DFT results

With GGA-PBEsol, we obtain for platinum-site silver in 1T-PtTe2 (1 in 9) a DOS near E_F (about ±0.4 eV) of 0.420 states/eV per atom.

With BEEF-vdW, we obtain for ordered BaAgCuSe0.5S1.5 (space group No. 8) (remark: doubtful: the cell and its end members may not have kept one structure) an excess enthalpy over a mechanical mixture of Cmme BaAgCuSe2 and Cmme BaAgCuS2 of 2.153 meV per atom.

Calculations on the (11-20) surface of MgHgI2 (space group R-3m) (6.1 Å film) with LDA yield an ionisation energy of 6.15 eV.

Calculations on Ir5ZnAl4 (space group No. 123) with mBEEF yield a DOS near E_F (about ±0.4 eV) of 0.155 states/eV per atom.

Calculations on ordered Ge0.9Si0.1 (space group No. 82) with GFN1-xTB (tight binding) yield a calculated E_gap (HOMO-LUMO) of 0.151 eV.

With TPSS, we obtain for In2Al8N8SbAs (space group No. 81) (remark: doubtful: it includes the strain energy of another functional's geometry) an excess enthalpy over a mechanical mixture of I-4 InAl4N4As and I-4 InAl4N4Sb of 5.688 meV per atom.

With LAK, we obtain for Li2CaI4 (space group No. 12) a hole effective mass (harmonic mean over directions) of 0.883 mₑ.

Calculations on Mo substituting for Ir (site 2 of 2) in TaIr (space group Pmma) (1 in 12) with GGA-PBEsol (remark: doubtful: the cell, or its vacuum, may be too small for this result) yield a ΔE_sub of 1.55 eV.